Computed values

| Formula | Symmetry | Case | Functional | Remark | Result |
|---|---|---|---|---|---|
| surface of dried amorphous SiO₂, with exposed Si atoms under strain and 1.4 free OH per square nanometre | - | N atom (in C9H17N2Zr; bonded to 2 C and Zr; N-C 1.44 to 1.46 Å, N-Zr 2.05 Å) of reacted ZrCp(NMe2)3 (split into C9H17N2Zr (on O) and C2H6N (on Si)), adsorption density 0.69 nm⁻² | PBEsol ΔSCF on r2SCAN+rVV10 geometries | not checked against measurements; one small patch, and a learned potential made the glass; the surface is metastable, as it has a lower form; other products may be lower | core-level N 1s binding-energy shift (relative to N bonded to 2 C and Zr in gaseous ZrCp(NMe2)3) 0.28 eV |
| gas-phase reaction As(nPr)Cl2 → AsCl2 + nPr | - | - | a collision-limit estimate on CCSD(T)//PBE0-D3(BJ) | not checked against measurements | log10 of an upper bound on the high-pressure rate constant in s⁻¹ (200 °C) -8.6; log10 of an upper bound on the high-pressure rate constant in s⁻¹ (300 °C) -3.6; log10 of an upper bound on the high-pressure rate constant in s⁻¹ (400 °C) -0.1 |
| clean α-Al₂O₃(0001) | - | surface Al atom (bonded to 3 O, and to C of the adsorbate; 0.2 Å above the adsorbate-free surface's top heavy atom) beside intact adsorbed CO, adsorption density 0.73 nm⁻² | PBEsol ΔSCF on r2SCAN+rVV10 geometries | - | core-level Al 2p3/2 binding-energy shift (relative to the substrate's own line) 0.19 eV |
| gas-phase dissociation PhEt → Ph + C2H5 | - | parent molecule: ethylbenzene | B2GP-PLYP-D3(BJ)//ωB97X-D3(BJ) | not checked against measurements | bond dissociation energy at 0 K 4.30 eV |
| reaction NH₃* + Cl* → NH₂* + HCl* on the Al/Ni-terminated NiAl(110) surface | - | - | rev-vdW-DF2 | - | N-H distance in the transition state (breaking bond) 1.60 Å; H-Cl distance in the transition state (forming bond) 1.44 Å; magnitude of the transition state's imaginary frequency (rigid slab) 311 cm-1; net Bader charge on the adsorbate in the transition state -0.79 e; zero-point correction to the forward barrier -0.17 eV |
| Langmuir–Hinshelwood step HCl* + O* → OH* + Cl* on Al/Ir-terminated IrAl(110) | - | - | r2SCAN+rVV10//rev-vdW-DF2 | not checked against measurements | reaction energy (each species adsorbed separately) -1.14 eV |
| Σ53 (6-41)[11-2] symmetric tilt grain boundary in bcc W | - | - | RPBE | the same calculation in r2SCAN missed its lab check | grain boundary energy 2.558 J/m² |
| reaction AlCl₃(g) + e⁻ → AlCl₂⁻(g) + Cl(g) | - | - | PBE0-D3(BJ)//ωB97X-D3(BJ) | not checked against measurements | thermochemical threshold energy at 0 K 2.58 eV |
| MoO(HCl)NCl2 adsorbed on Mo/N-terminated β-Mo2N(001) | - | - | rev-vdW-DF2 | this method missed its lab check; some starts fell apart, so it may be short-lived | formation energy (against Mo(s), HCl(g), NH3(g), H2O(g) and H2(g)) -4.78 eV |
| gaseous RhCp(vtms)(CO) | - | vtms: vinyltrimethylsilane | PBE0-D3(BJ) | - | shortest Rh-C distance (centre to ligand) 1.821 Å; longest Rh-C distance (centre to ligand) 2.310 Å; intrinsic atomic orbital charge on the central Rh 0.66 e; Bader charge on the central Rh 0.49 e |
| amorphous mixed oxide of indium, gallium and zinc in the atomic proportions 1:3:2 | - | Ga atom (bonded to 5 O; to 4 O without the defect; 2.35 Å from the defect) at interstitial H (charge +1; as a hydroxyl; nearest metals Ga at 2.4 Å, Zn at 2.6 Å, In at 2.6 Å, Ga at 2.7 Å and Zn at 2.9 Å) | r2SCAN | not checked against measurements; a learned potential made the glass; without the cell's charged background, about 0.2 eV higher per unit of positive charge; with the core hole its sign may differ | initial-state Ga 1s binding-energy shift (relative to its element's mean in the defect-free film) 0.47 eV; initial-state Ga 1s binding-energy shift (relative to the same atom without the defect) 0.28 eV |
| additional tin atom in the amorphous Al₂O₃ matrix | - | charge state +3, averaged over the lowest-energy site in each cell | r2SCAN | this method missed its lab check; a learned potential made the glass | distance from Sn to its nearest atom 2.04 Å |
| bcc Mo(110) / C11b Re2Al(103) junction | - | bottom layer first, 6 lower to 2 upper surface cells, strain at most 2.8%, close-packed rows parallel | r2SCAN | an idealized interface | net Bader charge per area of the lower Mo 0.9 e/nm²; net Bader charge per area of the upper Re2Al -0.9 e/nm² |
| (010) surface of NiSi (indexed in Pnma with b as the shortest axis), initially clean, following adsorption of 0.9 iodine atoms per nm² | - | surface unit cell of 1.13 nm² | RPBE//r2SCAN+rVV10 | the starting surface has a lower form | work function 4.69 eV; change in work function from the unmodified surface 0.14 eV |
| electron-impact dissociative attachment of SeCl₄ gas forming SeCl₃ and Cl⁻ | - | - | ωB97M-V//ωB97X-D3(BJ) | not checked against measurements | thermochemical threshold energy at 0 K -1.74 eV |
| gaseous GeMe3(OPh)⁻ | - | doublet, anion of: trimethyl(phenoxy)germane | ωB97X-D3(BJ) | the ion is at best metastable | shortest Ge-C distance (center to ligand) 1.982 Å; longest Ge-C distance (center to ligand) 2.044 Å; Ge-O distance 2.364 Å; smallest C-Ge-C angle 101 degrees; largest C-Ge-C angle 107 degrees; smallest C-Ge-O angle 85 degrees |
| H₂S adsorbate on a clean Cu₂O(111) substrate | - | coverage 0.81 × 10¹⁴ cm⁻², molecular state | ωB97M-V//r2SCAN+rVV10 | not checked against measurements; distant slab atoms move, so it may depend on the cell's size; the surface is metastable, as it has a lower form | adsorption energy (negative if bound) -1.30 eV |
| SiH4 adsorbed on bare β-Si3N4(0001) | - | coverage 0.67 per nm², intact | r2SCAN+rVV10 | not checked against measurements; the surface is metastable, as it has a lower form; at best metastable, as a reacted form is lower in r2SCAN+rVV10 | adsorption energy (negative if bound) -0.98 eV |
| Mn-for-Hf substitution in a freestanding 1T-phase HfS₂ monolayer | - | - | r2SCAN+rVV10 | the carrier is lower when delocalised; one charge is never the lowest in HSE06 (negative U); such values missed their lab check | transition level above valence band (+2/+1) 0.17 eV; transition level below conduction band (+2/+1) 1.45 eV; transition level relative to the vacuum level (+2/+1) -6.53 eV; transition level above valence band (+1/0) -1.26 eV; transition level below conduction band (+1/0) 2.89 eV; transition level relative to the vacuum level (+1/0) -7.97 eV |
| HfAl₂O₅ glass | - | reaction Al-O + NH3 → Al-NH2 + H-O of one molecule with one Al-O bond, one representative site: d(Al–O) = 1.79 Å, attacked Al neighbors 4 O, leaving O neighbors 1 Al + 2 Hf, ∠Al–O–X = 120°, 128° from this bond | PBE0-D3(BJ) on r2SCAN+rVV10 geometries | not checked against measurements; a learned potential made the glass; other bonds change too; the search is unsure in glasses with a metal | energy of the molecule beside the bond before it reacts (relative to the free gas and the empty glass) -0.10 eV |
| low-density a-InGaZnO₄ (ρ = 5.24 g/cm³) | - | O atom (bonded to 2 In and 1 Ga; to 3 In and 1 Ga without the defect; 1.62 Å from the defect) at an O vacancy holding two H (charge +2; as one H on metal and a hydroxyl; the missing O was bonded to 2 Ga and 1 Zn; nearest metals Ga at 1.9 Å, Ga at 1.9 Å, Zn at 2.6 Å, In at 3.6 Å and Ga at 3.8 Å) | r2SCAN | such values missed their lab check; a learned potential made the glass | quadrupole coupling C_Q of ¹⁷O -2.17 MHz; field-gradient asymmetry η 0.75 |
| orthorhombic Pt₅Ti₃ | Ibam, orthorhombic | r²SCAN meta-GGA geometry, axes labelled b, c, a from longest to shortest | LAK | - | ballistic conductance per area (across the (001) plane) 0.354 ×10¹⁵ S/m²; ballistic conductance per area (across the (100) plane) 0.411 ×10¹⁵ S/m²; ballistic conductance per area (across the (010) plane) 0.300 ×10¹⁵ S/m²; ballistic conductance per area (across the (110) plane) 0.395 ×10¹⁵ S/m²; ballistic conductance per area (across the (101) plane) 0.394 ×10¹⁵ S/m²; ballistic conductance per area (across the (011) plane) 0.348 ×10¹⁵ S/m² |
| an isolated pair of neutral La and Ir atoms | - | lowest electronic state found, head-on collision, by centre-of-mass energy | scalar-relativistic Hartree-Fock | not checked against measurements; lacks spin-orbit coupling, which matters here | distance of closest approach (at 1 eV) 1.887 Å; distance of closest approach (at 3 eV) 1.822 Å; distance of closest approach (at 10 eV) 1.678 Å; distance of closest approach (at 30 eV) 1.489 Å; distance of closest approach (at 100 eV) 1.249 Å; distance of closest approach (at 300 eV) 1.021 Å |
| Ti adatom on a freestanding InSe monolayer | - | - | dielectric-dependent range-separated hybrid r2SCAN | - | most stable charge with Fermi level in mid gap 1 e; highest stable charge 2 e; lowest stable charge -1 e |